Relaxed structures from a DFT study of interstitial Li at the In core of the 30° Shockley partial in InP (F-43m)

They can include metastable forms and reference structures, such as a clean host or a free molecule. Learned potentials proposed many of the starting structures, and made any amorphous part.

The defect in the dipole's cell (In288LiP288, charge +3), relaxed in r2SCAN:
577
Lattice="22.3452 -20.4671 0.9988 21.172 20.4671 -0.9253 0 0 16.707" pbc="T T T"
P 13.005 9.783 -0.402
In 15.433 10.619 -0.274
In 29.905 10.649 -0.331
P 15.466 13.186 -0.252
In 17.962 3.836 -0.15
P 17.891 6.387 -0.223
P 25.137 6.377 -0.185
In 20.306 7.228 -0.186
In 27.529 7.242 -0.241
P 20.282 9.782 -0.205
P 27.51 9.786 -0.249
In 22.692 10.63 -0.199
P 22.698 13.184 -0.163
In 17.893 14.032 -0.173
In 25.102 14.037 -0.196
P 22.801 2.964 -0.098
In 25.19 3.828 -0.118
P 17.963 16.596 -0.08
P 25.129 16.59 -0.116
In 20.393 17.465 -0.059
In 15.855 0.442 0.039
In 22.939 0.413 0.041
P 13.519 -0.48 0.143
P 18.295 -3.828 0.21
In 20.7 -2.983 0.178
In 13.547 -3.033 0.295
In 27.991 -3.014 0.255
P 30.524 -7.239 0.399
P 32.968 -3.756 0.38
In 11.175 -6.561 0.486
In 32.943 -6.36 0.489
P 11.225 -4.049 0.496
P 8.737 -7.282 0.625
In 6.345 -3.005 0.739
In 35.424 -3.028 0.81
P 6.39 -0.444 0.873
In 4.058 0.467 0.992
P 42.95 -0.442 1.103
P 35.728 -0.46 1.186
In 40.566 0.429 1.171
P 4.406 3.001 1.244
In 6.86 3.828 1.306
P 6.92 6.385 1.424
In 36.015 3.946 1.487
P 35.985 6.473 1.55
P 9.972 -0.638 1.632
In 33.566 0.672 1.58
In 9.358 7.194 1.621
P 11.89 2.919 1.72
P 33.594 3.154 1.737
In 31.141 7.311 1.741
P 31.133 9.843 1.746
In 11.793 10.651 1.669
In 14.299 3.822 1.848
P 14.242 6.38 1.767
P 28.763 6.4 1.835
P 16.652 9.784 1.826
In 26.303 10.635 1.848
In 28.787 3.858 1.894
P 21.519 6.377 1.909
In 16.665 7.224 1.855
In 23.923 7.23 1.902
P 23.9 9.781 1.887
In 19.072 10.627 1.882
P 19.093 13.186 1.916
P 26.303 13.185 1.878
In 21.508 14.04 1.935
P 19.178 2.975 1.96
P 26.421 2.963 1.965
In 21.583 3.824 1.979
P 21.567 16.598 2.024
In 23.98 17.466 1.999
P 24.182 -0.445 2.13
P 31.406 -0.443 2.11
In 12.241 0.409 2.146
In 19.342 0.427 2.141
In 26.569 0.414 2.115
In 21.95 -16.615 2.245
P 16.945 -0.427 2.189
P 19.533 -17.48 2.289
P 22.008 -14.059 2.334
In 24.428 -13.21 2.342
In 21.997 -6.391 2.345
P 21.93 -3.836 2.27
In 17.1 -2.978 2.303
In 24.339 -2.999 2.284
In 17.23 -13.168 2.391
P 17.208 -10.623 2.425
P 24.446 -10.65 2.375
In 19.62 -9.783 2.376
In 26.868 -9.812 2.422
P 19.585 -7.231 2.36
P 26.86 -7.246 2.393
In 14.753 -6.397 2.449
P 14.707 -3.844 2.41
P 29.249 -3.836 2.375
In 31.678 -3.015 2.435
In 29.282 -6.411 2.471
In 9.96 -3.1 2.478
P 31.724 -10.694 2.567
In 12.378 -9.803 2.57
P 12.357 -7.261 2.611
P 34.16 -7.231 2.606
In 7.53 -6.431 2.72
In 36.596 -6.424 2.825
P 7.558 -3.884 2.777
In 7.822 0.428 2.803
P 36.649 -3.849 2.91
In 39.099 -3.016 3.005
P 2.971 -0.442 3.1
P 39.301 -0.452 3.226
In 0.589 0.435 3.157
In 36.951 0.481 3.305
P 8.133 2.927 3.379
P 37.117 3.02 3.566
In 10.591 3.719 3.748
P 10.583 6.304 3.732
In 34.787 7.285 3.664
In 32.325 3.959 3.831
P 32.366 6.48 3.807
In 12.999 7.203 3.838
P 13.004 9.78 3.777
In 29.918 10.673 3.841
In 27.539 7.247 3.93
P 27.523 9.795 3.924
In 15.428 10.627 3.903
P 15.455 13.197 3.925
P 15.524 2.97 3.974
P 29.994 3.001 3.986
In 17.948 3.817 4.033
In 25.203 3.831 4.049
P 17.885 6.373 3.956
P 25.146 6.381 3.986
In 20.301 7.222 3.993
P 20.284 9.779 3.972
In 22.696 10.633 3.98
P 22.714 13.191 4.013
In 17.883 14.034 4.003
In 25.123 14.052 3.981
P 22.812 2.968 4.071
P 17.942 16.597 4.094
P 25.19 16.611 4.06
In 20.369 17.459 4.117
P 27.781 -0.458 4.22
P 20.578 -0.44 4.215
In 15.657 0.425 4.24
In 22.964 0.418 4.202
In 30.133 0.465 4.164
P 23.131 -17.476 4.332
In 25.556 -16.614 4.34
In 18.367 -16.6 4.391
P 25.626 -14.059 4.435
In 20.813 -13.196 4.429
P 23.21 -7.24 4.441
P 18.316 -3.84 4.384
P 25.57 -3.846 4.39
In 20.716 -2.991 4.353
In 27.986 -3.014 4.439
P 13.219 -0.435 4.371
P 18.397 -14.047 4.472
In 28.053 -13.219 4.504
P 28.086 -10.655 4.522
P 20.816 -10.641 4.464
In 16.006 -9.79 4.526
In 23.233 -9.798 4.46
P 15.974 -7.244 4.52
In 18.378 -6.391 4.452
In 25.628 -6.408 4.471
In 13.474 -2.983 4.477
P 13.602 -10.65 4.622
In 30.513 -9.821 4.637
P 30.523 -7.241 4.58
P 32.972 -3.774 4.58
In 11.112 -6.351 4.673
In 32.945 -6.373 4.676
P 11.056 -3.764 4.689
P 8.731 -7.249 4.801
In 6.434 -2.999 4.908
In 35.422 -3.015 4.999
P 6.735 -0.441 4.997
In 4.292 0.425 5.135
P 42.863 -0.446 5.277
In 40.483 0.435 5.343
P 35.694 -0.443 5.367
P 4.444 2.979 5.411
In 6.884 3.811 5.464
P 6.931 6.373 5.587
In 35.99 3.937 5.685
P 35.978 6.466 5.745
In 9.363 7.193 5.791
In 11.794 10.649 5.847
In 33.537 0.676 5.891
P 11.84 2.885 5.928
P 33.564 3.159 5.907
P 14.228 6.357 5.95
In 31.135 7.305 5.902
P 31.13 9.839 5.912
In 14.271 3.792 6.037
P 28.753 6.406 6.014
In 16.653 7.213 6.03
P 16.647 9.776 5.997
In 26.304 10.623 6.023
P 19.19 2.974 6.133
P 26.402 2.965 6.144
In 28.769 3.863 6.077
P 21.524 6.374 6.085
In 23.929 7.223 6.077
P 23.901 9.775 6.064
In 19.068 10.623 6.056
P 19.093 13.184 6.085
P 26.298 13.174 6.061
In 21.509 14.041 6.104
In 21.596 3.822 6.152
P 21.572 16.6 6.185
In 23.984 17.476 6.155
P 24.151 -0.451 6.307
P 31.364 -0.454 6.273
P 16.965 -0.437 6.285
In 19.356 0.425 6.275
In 26.531 0.414 6.281
In 21.937 -16.612 6.426
P 19.518 -17.48 6.471
P 22 -14.057 6.512
In 24.418 -13.203 6.521
P 19.58 -7.234 6.545
In 21.992 -6.396 6.526
P 14.707 -3.855 6.536
P 21.923 -3.841 6.455
In 17.099 -2.987 6.458
In 24.331 -3.003 6.462
In 17.222 -13.172 6.575
P 17.203 -10.626 6.612
P 24.442 -10.646 6.551
In 19.616 -9.786 6.558
In 26.865 -9.812 6.603
P 26.857 -7.248 6.571
In 14.758 -6.406 6.606
P 29.241 -3.84 6.556
In 31.669 -3.016 6.627
In 12.103 0.402 6.567
P 31.726 -10.696 6.742
In 12.375 -9.813 6.703
P 12.358 -7.271 6.699
In 29.279 -6.414 6.652
P 34.162 -7.237 6.79
In 7.524 -6.446 6.91
In 9.925 -3.1 6.919
In 36.591 -6.41 7.007
P 7.527 -3.903 6.999
P 36.637 -3.835 7.102
In 39.089 -3.011 7.187
P 2.994 -0.429 7.184
In 7.681 0.445 7.23
In 0.601 0.435 7.265
P 39.272 -0.449 7.417
In 36.905 0.462 7.541
P 8.09 2.963 7.581
P 9.931 -0.629 7.743
P 37.1 3.008 7.754
In 34.768 7.309 7.849
In 10.56 3.739 7.945
P 10.574 6.318 7.911
In 32.318 3.967 8.012
P 32.351 6.493 7.975
In 12.995 7.207 8.016
P 13.005 9.783 7.956
In 29.906 10.646 8.014
P 15.555 2.974 8.146
P 17.893 6.386 8.129
In 27.536 7.231 8.115
P 20.283 9.781 8.147
P 27.513 9.779 8.106
In 15.431 10.625 8.076
P 15.463 13.194 8.093
P 29.983 3.001 8.157
In 17.965 3.834 8.203
In 25.202 3.821 8.237
P 25.141 6.372 8.169
In 20.308 7.226 8.167
In 22.694 10.628 8.154
P 22.698 13.183 8.189
In 17.891 14.035 8.175
In 25.103 14.035 8.156
P 25.129 16.589 8.236
In 30.084 0.459 8.303
P 22.807 2.963 8.255
P 17.962 16.597 8.26
In 20.39 17.466 8.287
P 27.734 -0.46 8.373
P 20.533 -0.435 8.398
In 15.858 0.441 8.393
In 22.932 0.411 8.383
P 23.137 -17.479 8.498
In 25.564 -16.618 8.498
In 20.697 -2.986 8.529
P 13.521 -0.48 8.497
In 18.344 -16.607 8.573
P 25.629 -14.062 8.6
In 20.807 -13.202 8.609
P 20.815 -10.647 8.641
In 23.231 -9.804 8.639
P 23.208 -7.247 8.618
In 18.363 -6.386 8.631
In 25.623 -6.412 8.648
P 25.562 -3.853 8.565
P 18.292 -3.832 8.562
In 13.547 -3.033 8.649
In 27.973 -3.01 8.614
P 18.393 -14.054 8.651
In 28.06 -13.233 8.671
P 28.087 -10.666 8.696
In 15.99 -9.781 8.706
P 15.954 -7.231 8.701
P 13.575 -10.613 8.802
In 30.513 -9.826 8.813
P 30.523 -7.247 8.757
In 11.175 -6.562 8.839
P 11.225 -4.05 8.85
P 32.979 -3.776 8.756
In 32.945 -6.368 8.853
P 8.737 -7.284 8.975
In 6.345 -3.006 9.093
In 35.419 -2.947 9.19
P 6.39 -0.445 9.224
In 4.058 0.467 9.341
P 42.938 -0.44 9.434
In 40.547 0.427 9.49
P 35.597 -0.395 9.574
P 4.407 3 9.598
In 6.86 3.828 9.66
P 6.92 6.384 9.778
In 35.935 3.908 9.864
P 35.973 6.447 9.91
P 9.972 -0.638 9.987
P 33.526 3.13 10.049
In 9.358 7.194 9.976
In 11.792 10.654 10.027
P 11.891 2.919 10.074
P 14.243 6.379 10.122
In 31.135 7.315 10.073
P 31.13 9.848 10.093
In 14.3 3.822 10.201
P 28.761 6.394 10.202
In 16.665 7.224 10.206
P 16.652 9.784 10.173
P 23.902 9.779 10.241
In 19.072 10.628 10.233
In 26.305 10.634 10.199
P 26.303 13.185 10.231
P 31.273 -0.484 10.345
P 19.181 2.974 10.313
P 26.419 2.962 10.335
In 21.587 3.822 10.332
In 28.794 3.846 10.26
P 21.522 6.375 10.263
In 23.926 7.227 10.255
P 19.091 13.188 10.265
In 21.507 14.042 10.285
In 23.978 17.467 10.349
In 26.53 0.409 10.45
P 21.565 16.6 10.371
P 24.15 -0.453 10.48
P 16.949 -0.427 10.543
In 12.242 0.409 10.499
In 19.348 0.426 10.496
P 19.523 -17.485 10.641
In 21.939 -16.619 10.597
P 21.919 -3.843 10.624
In 24.326 -3.006 10.635
In 33.501 0.661 10.646
P 22.003 -14.064 10.687
In 17.211 -13.18 10.749
In 24.423 -13.216 10.695
P 24.44 -10.657 10.728
In 19.613 -9.791 10.73
P 26.849 -7.26 10.747
P 19.579 -7.238 10.714
In 21.99 -6.398 10.698
P 29.222 -3.858 10.728
In 17.101 -2.978 10.656
P 17.201 -10.633 10.779
In 26.862 -9.822 10.776
In 14.753 -6.397 10.803
In 29.269 -6.424 10.824
P 14.708 -3.844 10.764
In 9.96 -3.101 10.832
In 31.638 -2.999 10.768
P 31.725 -10.695 10.922
In 12.376 -9.803 10.923
P 12.356 -7.26 10.965
P 34.163 -7.231 10.968
In 7.531 -6.434 11.072
P 7.557 -3.885 11.131
In 36.598 -6.417 11.172
In 7.82 0.427 11.157
P 36.662 -3.848 11.253
In 39.113 -3.018 11.356
P 2.967 -0.441 11.446
In 0.583 0.434 11.495
P 39.366 -0.465 11.566
In 36.989 0.375 11.646
P 8.133 2.926 11.733
P 37.094 2.955 11.908
In 34.782 7.291 12.012
In 10.591 3.718 12.102
In 32.391 4.02 12.149
P 10.582 6.303 12.086
P 13.005 9.778 12.132
P 32.348 6.53 12.158
In 12.998 7.202 12.192
In 29.919 10.672 12.193
P 15.525 2.969 12.327
P 17.885 6.374 12.308
P 25.146 6.381 12.345
In 20.301 7.223 12.345
In 27.537 7.254 12.282
P 20.283 9.781 12.324
P 27.522 9.801 12.28
In 15.431 10.623 12.253
In 22.695 10.635 12.331
P 15.459 13.19 12.27
In 25.121 14.054 12.333
In 30.071 0.322 12.429
P 22.809 2.966 12.43
P 30.034 2.95 12.354
In 17.948 3.817 12.385
In 25.197 3.83 12.406
P 22.712 13.193 12.365
In 17.885 14.03 12.356
P 17.949 16.591 12.448
P 25.187 16.614 12.412
In 20.373 17.458 12.47
P 27.7 -0.48 12.569
P 20.581 -0.439 12.575
In 15.66 0.425 12.594
In 22.969 0.417 12.567
P 23.129 -17.477 12.681
In 18.325 -16.62 12.739
In 25.554 -16.615 12.691
P 25.548 -3.862 12.743
P 18.316 -3.839 12.738
In 20.715 -2.991 12.708
P 13.221 -0.434 12.725
P 18.39 -14.063 12.822
P 25.627 -14.059 12.788
In 20.804 -13.207 12.781
P 20.81 -10.65 12.816
In 23.226 -9.807 12.813
P 23.201 -7.25 12.794
In 18.378 -6.391 12.806
In 25.618 -6.421 12.824
In 13.475 -2.983 12.83
In 27.959 -3.029 12.786
In 28.053 -13.218 12.857
P 28.088 -10.653 12.875
In 16.007 -9.788 12.879
P 15.975 -7.242 12.874
P 30.53 -7.234 12.93
P 32.988 -3.734 12.913
P 13.604 -10.644 12.976
In 30.516 -9.814 12.99
In 11.112 -6.349 13.026
In 32.947 -6.337 13.024
P 11.056 -3.763 13.043
P 8.731 -7.249 13.154
In 6.432 -3 13.261
P 6.729 -0.441 13.35
In 35.466 -3.003 13.352
In 33.649 0.62 13.449
In 4.284 0.425 13.487
P 42.891 -0.449 13.63
In 40.517 0.43 13.69
P 35.873 -0.493 13.793
P 4.442 2.979 13.763
In 6.883 3.811 13.817
P 6.93 6.374 13.941
In 35.985 3.917 14.011
P 35.978 6.452 14.087
In 9.362 7.194 14.144
P 33.568 3.107 14.246
In 11.792 10.655 14.198
P 11.839 2.885 14.281
P 14.228 6.356 14.303
In 31.134 7.32 14.257
P 31.129 9.851 14.273
Li 31.271 2.149 14.437
In 14.27 3.791 14.39
In 28.748 3.88 14.405
P 21.522 6.376 14.438
P 28.755 6.416 14.37
In 16.653 7.212 14.383
In 23.925 7.228 14.43
P 16.647 9.775 14.351
P 23.899 9.779 14.417
In 19.068 10.623 14.41
In 26.301 10.63 14.375
P 19.093 13.184 14.442
P 26.296 13.179 14.414
P 19.186 2.974 14.487
P 26.4 2.962 14.508
In 21.59 3.824 14.507
In 21.508 14.042 14.459
P 21.571 16.601 14.542
In 23.983 17.477 14.51
P 16.967 -0.436 14.641
P 31.47 -0.37 14.567
In 19.359 0.426 14.633
P 24.164 -0.449 14.68
In 26.548 0.412 14.658
P 19.518 -17.481 14.811
In 21.934 -16.613 14.774
P 21.923 -3.84 14.811
In 17.1 -2.986 14.813
In 24.331 -3.003 14.818
P 22.003 -14.057 14.863
In 17.22 -13.178 14.921
In 24.42 -13.201 14.873
P 24.445 -10.643 14.904
In 19.616 -9.788 14.91
P 19.581 -7.235 14.899
P 26.864 -7.241 14.923
In 21.992 -6.396 14.88
P 14.708 -3.853 14.89
P 29.253 -3.822 14.896
In 31.671 -2.947 14.937
In 12.101 0.402 14.919
P 17.204 -10.631 14.964
In 26.869 -9.806 14.955
In 14.759 -6.403 14.959
In 29.287 -6.399 14.997
P 31.726 -10.694 15.095
In 12.376 -9.806 15.053
P 12.359 -7.266 15.052
P 34.162 -7.229 15.135
In 7.524 -6.447 15.264
In 9.925 -3.099 15.272
In 36.602 -6.436 15.359
P 7.526 -3.903 15.353
P 36.666 -3.87 15.448
In 39.108 -3.014 15.545
P 2.995 -0.429 15.543
In 0.602 0.435 15.629
In 7.677 0.444 15.583
P 39.361 -0.459 15.79
In 37.013 0.463 15.86
P 8.088 2.962 15.934
P 9.929 -0.628 16.096
P 37.12 3.009 16.087
In 34.791 7.328 16.185
In 10.559 3.738 16.298
P 10.573 6.318 16.264
P 32.368 6.529 16.338
In 32.409 4.023 16.378
In 12.994 7.207 16.368
P 15.552 2.974 16.5
P 30.043 3.001 16.497
P 27.794 -0.456 16.749
In 30.163 0.409 16.683
P 23.136 -17.477 16.849
P 20.539 -0.432 16.757
In 18.363 -16.603 16.918
In 25.564 -16.617 16.851
P 25.575 -3.845 16.919
P 18.401 -14.051 17
P 25.63 -14.06 16.953
In 20.815 -13.198 16.96
In 28.06 -13.23 17.024
P 28.089 -10.662 17.05
P 20.821 -10.643 16.994
In 23.236 -9.798 16.992
P 23.215 -7.241 16.971
In 18.367 -6.382 16.984
In 25.632 -6.406 16.999
In 15.998 -9.774 17.055
P 15.958 -7.225 17.054
P 13.581 -10.6 17.152
In 30.514 -9.821 17.165
